Formula & Space group & Case & Functional & Remark & Result \\
\hline
K2NiF4-type calcium orthosilicate & - & Cu$_\text{Ca}$ center, 1/10 substitution & r2SCAN & - & net magnetic moment of the simulation cell (spin only) 1 Bohr magnetons; highest spin magnetic moment among all atomic sites 0.583 Bohr magnetons \\
Cu1 I1 O6 Sr1 & #149 & (11$\bar{2}$0) facet, 10.3 Å thick film & r2SCAN & - & E$_{vac}$ − E$_{VBM}$ 6.5 eV \\
As1 Fe4 La2 N2 P1 & #38 & - & PBEsol+DMFT & - & maximum PM-phase persistent d-shell moment 1.812 Bohr magnetons; maximum short-time (τ = 0) d-shell moment 2.396 Bohr magnetons; quasiparticle mass enhancement 3.633 \\
Ca2 Cr1 O6 Ta1 & #12 & V$_\text{Ca}$ (q = 0) center, 40-atom supercell & PBEsol & not the ground state & net magnetic moment of the simulation cell (spin only) 10 Bohr magnetons; highest spin magnetic moment among all atomic sites 2.064 Bohr magnetons \\
Mg2HgZn2Se5 & I-4m2 & - & PBEsol & - & Debye temperature Θ$_{D}$ from the average sound velocity 219.3 K \\
scheelite-type yttrium vanadate & - & Co$_\text{V}$ center, 1/4 substitution & LDA & - & computed E$_{gap}$ (HOMO-LUMO) 0.290 eV \\
Ga1 In7 S1 Se7 & #6 & V$_\text{In}$ (q = 0) center (site 5 of 7), relative to the pure elements, supercell of 32 atoms & r2SCAN+D4 & - & ΔE$_{f}$ 2.9 eV \\
LaAuGa5 & P4/mmm & neutral La-on-Ga antisite (12-fold site), 28-atom cell & PBEsol & - & near-Fermi-level density of states (DOS, window half-width ≈ 0.4 eV) 0.403 states/eV per atom \\
Bi1 F1 Se2 Sr1 & #129 & two-dimensional (2D) nanosheet, 2-layer stack & HSE06+D3 & - & energy of cleavage 0.5 J/m² \\
Ag1 Hg3 Nb6 & #38 & - & HSE06 & - & near-Fermi-level density of states (DOS, window half-width ≈ 0.4 eV) 0.417 states/eV per atom; energy of mixing ΔE$_{mix}$ (reference states: Nb$_{3}$Ag$_{2}$ and Nb$_{3}$Hg$_{2}$, both in space group I4/mmm) -18.51 meV/atom \\
ordered InP$_{0.375}$As$_{0.625}$ & #160 & O$_\text{i}$ (q = 0) center, 48-atom supercell & HSE06 & - & computed widest band gap in the vicinity of the Fermi level 0.699 eV; computed E$_{gap}$ (HOMO-LUMO) 0.699 eV \\
Ga23 Ge3 Li1 & #5 & - & BEEF-vdW & - & near-Fermi-level density of states (DOS, window half-width ≈ 0.4 eV) 0.395 states/eV per atom \\
Br1 H1 I1 Y1 & #186 & two-dimensional (2D) nanosheet, number of layers: 1 & HSE06+D3 & doubtful & electron affinity (EA) 2.3 eV \\
K1 Na1 O2 Zn1 & #15 & - & HSE06 & - & computed E$_{gap}$ 3.4 eV \\
B2 Mo2 Ta1 & #127 & - & HSE06 & - & computed E$_{gap}$ 0.0 eV \\
ordered CdS$_{0.4}$Te$_{0.6}$ & #44 & (100) facet, 8.8 Å thick film & HSE06 & - & E$_{vac}$ − E$_{VBM}$ 6.1 eV \\
Pt1 Ta1 & #51 & Zn$_\text{Pt}$ center, 1/16 substitution & SevenNet-0 (machine-learned potential) & - & ΔE$_{sub}$ 1.1 eV \\
Ge2 La1 Rh1 & #63 & (001) facet, 4.3 Å thick film & PBEsol & - & near-Fermi-level density of states (DOS, window half-width ≈ 0.2 eV) 0.854 states/eV per atom \\
Bi2 Cs2 Mg1 Sr1 & #115 & V$_\text{Cs}$ (q = 0) center, 24-atom supercell & HSE06 & - & net magnetic moment of the simulation cell (spin only) 1 Bohr magnetons; highest spin magnetic moment among all atomic sites 0.261 Bohr magnetons \\
Nb1 Pd2 Pt5 & #139 & Mo$_\text{Nb}$ center, 1/5 substitution & r2SCAN+D3(BJ) & - & near-Fermi-level density of states (DOS, window half-width ≈ 0.4 eV) 0.881 states/eV per atom \\
CsCl-type neptunium monoarsenide & - & (110) facet, 12.1 Å thick film & MS-PBEl & - & near-Fermi-level density of states (DOS, window half-width ≈ 0.2 eV) 2.586 states/eV per atom; spin polarisation in the vicinity of the Fermi level 94.01 %; highest spin magnetic moment among all atomic sites 3.971 Bohr magnetons \\
La3ScO6 & Amm2 & neutral Sc-on-La antisite (site 2 of 2), 30-atom cell, from the pure elements & r2SCAN+D3(BJ)-ATM & - & ΔE$_{f}$ 0.8 eV \\
K1 Na2 O4 V1 & #121 & - & HSE06 & - & V/N 15 Å^3/atom \\
ordered Sn$_{0.5}$Ge$_{0.5}$ & #115 & Cu$_\text{i}$ (q = 0) center, Ge-rich environment, 32 atoms per supercell & HSE06 & doubtful: it includes the strain energy of another functional's geometry & ΔE$_{f}$ 1.2 eV \\